intermetallic TiRhPt3 (space group C2/m, monoclinic); r²SCAN; ωp: 3.10 eV; r.m.s. Fermi speed: 2.48 ×10⁵ m/s; product of resistivity and mean free path: 14.9 ×10⁻¹⁶ Ω m²; lowest plasma frequency ωp: 2.84 eV; maximum plasma frequency: 3.25 eV; resistivity–mean free path product along the best axis: 13.5 ×10⁻¹⁶ Ω m²
intermetallic Sc5TiGa6 (space group C2/m, monoclinic); r²SCAN; ωp: 3.20 eV; r.m.s. Fermi speed: 3.87 ×10⁵ m/s; product of resistivity and mean free path: 22.2 ×10⁻¹⁶ Ω m²; lowest plasma frequency ωp: 2.54 eV; maximum plasma frequency: 3.57 eV; resistivity–mean free path product along the best axis: 17.8 ×10⁻¹⁶ Ω m²
intermetallic SrCu9Al4 (space group I4/mcm, tetragonal); r²SCAN; ωp: 4.38 eV; r.m.s. Fermi speed: 4.92 ×10⁵ m/s; product of resistivity and mean free path: 13.6 ×10⁻¹⁶ Ω m²; lowest plasma frequency ωp: 3.95 eV; maximum plasma frequency: 5.13 eV; resistivity–mean free path product along the best axis: 10.2 ×10⁻¹⁶ Ω m²
ScAu2Zn2Ga2 (space group R-3m); r²SCAN; ωp: 4.94 eV; r.m.s. Fermi speed: 7.78 ×10⁵ m/s; product of resistivity and mean free path: 16.2 ×10⁻¹⁶ Ω m²; lowest plasma frequency ωp: 4.73 eV; maximum plasma frequency: 5.04 eV; resistivity–mean free path product along the best axis: 16.0 ×10⁻¹⁶ Ω m²
GdIr2B2 (gadolinium iridium boride) (space group Fddd, orthorhombic); r²SCAN; ωp: 3.90 eV; r.m.s. Fermi speed: 4.29 ×10⁵ m/s; product of resistivity and mean free path: 15.6 ×10⁻¹⁶ Ω m²; lowest plasma frequency ωp: 3.12 eV; maximum plasma frequency: 4.91 eV; resistivity–mean free path product along the best axis: 10.1 ×10⁻¹⁶ Ω m²
Y2NiGa8 (space group P4/mmm); r²SCAN; ωp: 5.32 eV; r.m.s. Fermi speed: 7.51 ×10⁵ m/s; product of resistivity and mean free path: 13.9 ×10⁻¹⁶ Ω m²; lowest plasma frequency ωp: 3.83 eV; maximum plasma frequency: 5.93 eV; resistivity–mean free path product along the best axis: 11.5 ×10⁻¹⁶ Ω m²
intermetallic Sc3Ni2CuAl3 (space group P-62m, hexagonal); r²SCAN; ωp: 4.17 eV; r.m.s. Fermi speed: 4.33 ×10⁵ m/s; product of resistivity and mean free path: 13.6 ×10⁻¹⁶ Ω m²; lowest plasma frequency ωp: 3.21 eV; maximum plasma frequency: 5.61 eV; resistivity–mean free path product along the best axis: 8.44 ×10⁻¹⁶ Ω m²
Rh2Ir9Pt (space group P4/mmm); r²SCAN; ωp: 8.78 eV; r.m.s. Fermi speed: 6.39 ×10⁵ m/s; product of resistivity and mean free path: 4.36 ×10⁻¹⁶ Ω m²; lowest plasma frequency ωp: 8.49 eV; maximum plasma frequency: 8.92 eV; resistivity–mean free path product along the best axis: 4.22 ×10⁻¹⁶ Ω m²